Computed values

Task: estimate the vdW-DF2 result for NH3 over Ir(111) partly covered by a (2×2) O adlayer of one-quarter monolayer in fcc threefold hollows (0.98 intact molecules per nm²).
Answer: minimum N-Ir distance between adsorbate N and surface Ir 2.23 Å